Calculated properties

Calculations on an O atom (bonded to 1 In and 3 Ga; 3.73 Å from the defect) at interstitial H (charge +1; as a hydroxyl; nearest metals Zn at 2.4 Å, Ga at 2.5 Å, Ga at 2.5 Å, In at 2.7 Å and In at 2.8 Å) in amorphous In-Ga-Zn oxide (In:Ga:Zn = 1:4:1) with HSE06 on r2SCAN geometries (remark: such values missed their lab check; a learned potential made the glass) yield a NQCC C_Q for ¹⁷O of 3.01 MHz.
Calculations on an O atom (bonded to 3 In and 1 Ga; 3.26 Å from the defect) at an O vacancy (charge 0; the missing O was bonded to 4 In; nearest metals In at 1.8 Å, In at 2.0 Å, In at 2.4 Å, In at 2.7 Å and In at 3.9 Å) in amorphous InGaZnO_x (In/Ga/Zn molar ratio 10/1/1) with r2SCAN meta-GGA (remark: such values missed their lab check; a learned potential made the glass) yield a NQCC C_Q for ¹⁷O of -2.31 MHz and an EFG tensor asymmetry of 0.47.
With HSE06 on r2SCAN geometries, we obtain for an O atom (bonded to 3 In; 3.03 Å from the defect) at an O vacancy (charge 0; the missing O was bonded to 2 In and 1 Ga; nearest metals In at 1.9 Å, In at 2.1 Å, Ga at 2.2 Å, In at 3.6 Å and In at 3.6 Å) in amorphous In-Ga oxide (In:Ga = 2:1) (remark: such values missed their lab check; a learned potential made the glass; it may ionize in a larger cell) a NQCC C_Q for ¹⁷O of 5.56 MHz.
Calculations on an O atom (bonded to 3 Ga; to 4 Ga without the defect; 3.93 Å from the defect) at interstitial H (charge -1; as a hydroxyl; nearest metals Ga at 2.4 Å, Ga at 2.5 Å, Ga at 2.7 Å, Ga at 3.3 Å and Ga at 3.3 Å) in amorphous Ga2O3 with r2SCAN meta-GGA (remark: such values missed their lab check; a learned potential made the glass; metals trap two of the electrons; includes a lasting rearrangement of the glass) yield a NQCC C_Q for ¹⁷O of 3.92 MHz and an EFG tensor asymmetry of 0.20.
With r2SCAN meta-GGA, we obtain for an O atom (bonded to 3 In; to 4 In without the defect; 2.02 Å from the defect) at an O vacancy holding one H (charge +1; as H on metal; the missing O was bonded to 3 In; nearest metals In at 1.9 Å, In at 2.0 Å, In at 2.1 Å, Zn at 3.5 Å and In at 3.5 Å) in amorphous In-Zn-O with In:Zn = 5:1 (remark: such values missed their lab check; a learned potential made the glass) a NQCC C_Q for ¹⁷O of -3.75 MHz and an EFG tensor asymmetry of 0.61.
Calculations on an O atom (bonded to 4 In at 2.05 to 2.28 Å) in amorphous form of In2O3 (quenched structure 5, no defects) with r2SCAN meta-GGA (remark: such values missed their lab check; a learned potential made the glass) yield a NQCC C_Q for ¹⁷O of 2.62 MHz and an EFG tensor asymmetry of 0.64.
Calculations on an O atom (bonded to 2 Ga and 1 Zn; 2.72 Å from the defect) at an O vacancy holding one H (charge -1; as H on metal; the missing O was bonded to 1 Ga and 2 Zn; nearest metals Ga at 1.8 Å, Zn at 1.9 Å, Zn at 2.5 Å, Ga at 2.9 Å and Zn at 3.4 Å) in amorphous InGaZnO_x (In/Ga/Zn molar ratio 1/3/6) with LAK on r2SCAN geometries (remark: such values missed their lab check; a learned potential made the glass; it may ionize in a larger cell; metals trap two of the electrons, and in HSE06 such forms are almost never as stable as charge +1) yield a NQCC C_Q for ¹⁷O of 3.86 MHz.
Calculations on an O atom (bonded to 2 Ga and 1 Zn; 2.85 Å from the defect) at an O vacancy (charge 0; the missing O was bonded to 3 Ga; nearest metals Ga at 1.4 Å, Ga at 1.7 Å, Ga at 2.4 Å, Zn at 3.4 Å and Zn at 3.7 Å) in amorphous Ga-Zn-O with Ga:Zn = 1:2 with HSE06 on r2SCAN geometries (remark: such values missed their lab check; a learned potential made the glass; includes a lasting rearrangement of the glass) yield a NQCC C_Q for ¹⁷O of 5.58 MHz.
With r2SCAN meta-GGA, we obtain for an O atom (bonded to 1 In and 2 Ga; 3.85 Å from the defect) at interstitial H (charge -1; as a hydroxyl; nearest metals Ga at 2.4 Å, In at 2.6 Å, Ga at 2.7 Å, Ga at 2.8 Å and Ga at 3.1 Å) in amorphous In-Ga oxide (In:Ga = 1:2) (remark: such values missed their lab check; a learned potential made the glass; metals trap two of the electrons, and in HSE06 such forms are almost never as stable as charge +1; includes a lasting rearrangement of the glass) a NQCC C_Q for ¹⁷O of 5.18 MHz and an EFG tensor asymmetry of 0.52.
With HSE06 on r2SCAN geometries, we obtain for an O atom (bonded to 2 In and 2 Zn at 1.99 to 2.32 Å) in amorphous In-Zn-O with In:Zn = 2:1 (quenched structure 8, no defects) (remark: such values missed their lab check; a learned potential made the glass) a NQCC C_Q for ¹⁷O of 2.59 MHz.
With LAK on r2SCAN geometries, we obtain for an O atom (bonded to 3 In and 1 Zn; 3.57 Å from the defect) at an O vacancy with one H 2.9 Å away (charge -1; as H on metal; the missing O was bonded to 1 In, 1 Ga and 2 Zn; the metals nearest to the vacant site are Ga at 1.7 Å, In at 1.9 Å, Zn at 2.2 Å, Zn at 2.3 Å and In at 3.6 Å) in amorphous InGaZnO_x (In/Ga/Zn molar ratio 3/2/1) (remark: such values missed their lab check; a learned potential made the glass; it may ionize in a larger cell; metals trap two of the electrons, and in HSE06 such forms are almost never as stable as charge +1) a NQCC C_Q for ¹⁷O of 2.05 MHz.
Calculations on an O atom (bonded to 3 Ga at 1.86 to 1.91 Å) (the higher in coupling of 2 such) in amorphous In-Ga-O with In:Ga = 1:5 (quenched structure 8, no defects) with r2SCAN meta-GGA (remark: such values missed their lab check; a learned potential made the glass) yield a NQCC C_Q for ¹⁷O of 6.41 MHz and an EFG tensor asymmetry of 0.43.
Calculations on an O atom (bonded to 1 In and 2 Ga at 1.84 to 2.05 Å) in a-InGaZnO4 (cooling rate 3 K/ps) (quenched structure 6, no defects) with HSE06 on r2SCAN geometries (remark: such values missed their lab check; a learned potential made the glass) yield a NQCC C_Q for ¹⁷O of 5.74 MHz.
With HSE06 on r2SCAN geometries, we obtain for an O atom (neighbours Ga at 1.91 Å (which has 4 O), Zn at 1.92 Å (4 O), Zn at 1.98 Å (4 O), Zn at 2.17 Å (4 O); 3.84 Å from the defect) at an O vacancy (charge 0; the missing O was bonded to 2 Ga and 1 Zn; nearest metals Ga at 1.5 Å, Ga at 1.7 Å, Ga at 3.5 Å, Ga at 3.6 Å and Zn at 3.6 Å) in amorphous Ga-Zn-O with Ga:Zn = 1:1 (remark: such values missed their lab check; a learned potential made the glass; includes a lasting rearrangement of the glass; the sign means little, as η is near 1) a NQCC C_Q for ¹⁷O of 2.53 MHz and an EFG tensor asymmetry of 0.99.
Calculations on an O atom (bonded to 3 Ga; 2.50 Å from the defect) (the higher in coupling of 2 such) at an O vacancy holding two H (charge +2; as one H on metal and a hydroxyl; the missing O was bonded to 3 Ga; nearest metals Ga at 1.8 Å, Ga at 2.0 Å, Ga at 2.2 Å, Ga at 3.1 Å and Zn at 3.6 Å) in amorphous Ga-Zn oxide (Ga:Zn = 5:1) with HSE06 on r2SCAN geometries (remark: such values missed their lab check; a learned potential made the glass) yield a NQCC C_Q for ¹⁷O of 4.47 MHz.
Calculations on an O atom (bonded to 3 In and 1 Zn; 3.30 Å from the defect) at interstitial H (charge -1; as a hydroxyl; nearest metals In at 2.7 Å, In at 2.7 Å, In at 2.7 Å, In at 2.8 Å and Ga at 3.1 Å) in amorphous InGaZnO_x (In/Ga/Zn molar ratio 3/1/1) with HSE06 on r2SCAN geometries (remark: such values missed their lab check; a learned potential made the glass; metals trap two of the electrons, and in HSE06 such forms are almost never as stable as charge +1; includes a lasting rearrangement of the glass) yield a NQCC C_Q for ¹⁷O of -1.63 MHz.